crystal & system & method & remark & result \\
\hline
Si-terminated IrSi(011) with adsorbed cyclo[CH$_{2}$CH$_{2}$CHCHCH] (axes b < a < c) & - & r2SCAN+rVV10//rev-vdW-DF2 & the same calculation in rev-vdW-DF2 missed its lab check & formation energy (against CH4(g) and H2(g)) 4.00 eV \\
Rh(CO)$_{2}$ on O/Rh(111) at an O precoverage of 9.9 atoms/nm² & 1.01 nm² cell & rev-vdW-DF2 & this method missed its lab check on clean surfaces; the search may have missed a lower arrangement of the layer & formation energy (against Rh(s), CH4(g), H2O(g) and H2(g)) 3.59 eV; change in adsorption energy from the clean surface (positive if weaker) 1.05 eV \\
substitutional F at the O site in a-InGaZnO with In:Ga:Zn = 2:3:1 & at an O site originally bonded to Ga at 1.91 Å, Zn at 1.95 Å, Zn at 1.98 Å, In at 2.20 Å, Fermi level at the conduction band minimum, against ½F2 and ½O2 & DD-PBE0 & a learned potential made the glass; not checked against measurements; one site in one model; a lower form of another sort isn't counted & formation energy (charge +1) 0.61 eV \\
V_O defect in the interface region of a-SiO$_{2}$ on a-InGaZnO$_{4}$, interface model 2 & 2.1 Å into the amorphous InGaZnO4 from interface 2, at a site bonded to 1 Ga + 2 In + 1 Zn, Fermi level at the VBM of amorphous InGaZnO4, against O2 molecules & HSE06 & one site in one model; a charge may be bound only by the small cell; not checked against measurements & formation energy (charge +1) 1.74 eV \\
substitutional Cl at the O site in a-InGaZnO with In:Ga:Zn = 5:1:3 & at an O site originally bonded to Ga at 1.88 Å, In at 2.16 Å, In at 2.18 Å, In at 2.23 Å, Fermi level at the conduction band minimum, against ½Cl2 and ½O2 & HISS & a learned potential made the glass; not checked against measurements; one site in one model & formation energy (charge +1) 3.21 eV; formation energy (charge -1) 4.32 eV \\
adsorbed CH$_{2}$CHC on Mo(321) & - & RPBE//rev-vdW-DF2 & the same calculation in rev-vdW-DF2 missed its lab check & formation energy (against CH4(g) and H2(g)) 2.59 eV \\
atomic hydrogen adsorbed on ruthenium (0001) with hydrogen preadsorbed at 7.5 atoms/nm² & 1.59 nm² cell & r2SCAN+rVV10//rev-vdW-DF2 & the same calculation in rev-vdW-DF2 missed its lab check on clean surfaces & formation energy (against H2(g)) -0.66 eV \\
two H at a single O vacancy site in amorphous In Ga Zn oxide with In, Ga and Zn in the atomic ratio 4:2:3 & mean over sites, Fermi level at the conduction band minimum, against ½O2 and ½H2 & HISS & a learned potential made the glass; not checked against measurements & formation energy (charge +2) 3.11 eV; formation energy (charge 0) 3.97 eV \\
F at an interstitial site in amorphous In-Zn oxide (In:Zn = 5:1 at. ratio) & at a site where it rests at charge -1 as a fluoride ion, with F bonded to Zn at 1.94 Å, In at 2.15 Å, Fermi level at the conduction band minimum, against ½F2 & HISS & a learned potential made the glass; not checked against measurements; one site in one model & formation energy (charge -1) -3.54 eV \\
V_O near the SiO$_{2}$/4H-SiC(11-20) interface & 2.2 Å into the amorphous SiO2 from interface 2, at a site bonded to 2 Si, Fermi level at the VBM of 4H-SiC, against O2 molecules & HISS & one site in one model; not checked against measurements & formation energy (charge +1) 7.36 eV; formation energy (charge 0) 6.21 eV \\
Al(CH$_{3}$)$_{3}$I(ads) on Al-terminated CuAl$_{2}$(001), θ phase & - & optB88-vdW//rev-vdW-DF2 & the same calculation in rev-vdW-DF2 missed its lab check; some starts fell apart, so it may be short-lived & formation energy (against Al(s), CH4(g), HI(g) and H2(g)) -0.80 eV \\
missing Ni atom in amorphous Zr$_{61}$Ni$_{39}$ & mean over sites & RPBE on r2SCAN geometries & not checked against measurements; a learned potential made the glass; only 2 sites gave a value; sites were chosen for an easy hop of the host's atom & formation energy (against bulk Ni) 1.52 eV \\
Ni(PF$_{3}$) adsorbed on the (010) surface of NiSi with mixed Ni/Si termination (lattice parameters b < a < c) & - & optB88-vdW//rev-vdW-DF2 & the same calculation in rev-vdW-DF2 missed its lab check & formation energy (against Ni(s), HF(g), PH3(g) and H2(g)) -3.41 eV \\
Ta(NH$_{2}$)I$_{5}$ adsorbed on the N termination of epsilon-TaN(10-11) & - & optB88-vdW//rev-vdW-DF2 & the same calculation in rev-vdW-DF2 missed its lab check; some starts fell apart, so it may be short-lived & formation energy (against Ta(s), HI(g), NH3(g) and H2(g)) -8.44 eV \\
N$_{2}$ molecule at an interstitial site in amorphous InGaZnO with an In:Ga:Zn ratio of 2:1:1 & mean over sites beside voids, Fermi level at the conduction band minimum, against N2 gas & HISS & a learned potential made the glass; not checked against measurements; without dispersion & formation energy (charge 0) 1.11 eV \\
Rh(CH$_{3}$CH(CH$_{2}$)CH$_{3}$)(CO)$_{2}$ surface species on the Al/Rh-terminated (110) facet of RhAl & - & rev-vdW-DF2 & this method missed its lab check & formation energy (against Rh(s), CH4(g), H2O(g) and H2(g)) 4.77 eV \\